1. Ge(100)-(2×1) surface with every surface dimer terminated by one Cl per atom, etch step (*Ge)GeCl3 + F(g) → *Ge• + GeCl3F(g) (F• breaking the last Ge-Ge back bond; once the site has reacted with 2 Cl2), 1.28 nm² cell: r2SCAN+rVV10 (remark: includes the strain of a crowded layer) zero-point correction to the adsorption energy before reaction 0.02 eV, zero-point correction to the reaction energy (from the separated reactants to the separated products) 0.04 eV